Computed values

With r2SCAN meta-GGA, we obtain for CaBi2O6 in P-31m a calculated E_g of 1.59 eV.

Calculations on Mn5B6 in Cmmm (u: 6.0, double counting: fixed, bands: pbesol, kelvin: 300) with PBEsol+DMFT at 300 K with U = 6 eV and a fixed double counting, paramagnetic yield a DMFT bandgap E_g in the PM phase of 0.0 eV, a largest dynamically screened local magnetic moment along a single axis in the paramagnetic phase (DMFT) of 1.43 μB and a largest instantaneous local magnetic moment along one axis from DMFT of 2.36 μB.

Calculations on Y2Co3P4 in P-4m2 with r2SCAN meta-GGA (remark: the magnetic order is undecided) yield a maximum on-site magnetic moment of 0.77 μB, a net magnetization of 0.06 T and a magnitude of the spin polarisation P at the Fermi energy of 6 %.

Calculations on RbCuO in I4/mmm with r2SCAN meta-GGA yield a formation energy from the elements of -1.06 eV atom⁻¹.

With diffusion Monte Carlo on cohesion (with LDA's fixed nodes, against r²SCAN+rVV10), we obtain for SrCaSi in Pnma a DMC correction to the cohesive energy of -0.33 eV atom⁻¹.

With r2SCAN meta-GGA, we obtain for Co₅U in R3̄m a calculated E_g of 0.00 eV.

With r2SCAN meta-GGA, we obtain for LiNiO₂ (lithium nickel oxide) in C2/m a cell volume per atom of 8.3 Å^3/atom.

With PBEsol+DMFT at 600 K with a fixed double counting, paramagnetic, we obtain for Ni₁₂Fe₁₇ in I4̄3m a DMFT bandgap E_g in the PM phase of 0.0 eV, a largest instantaneous local magnetic moment along one axis from DMFT of 2.77 μB and a local magnetic moment at long times in dynamical mean-field theory of 2.53 μB.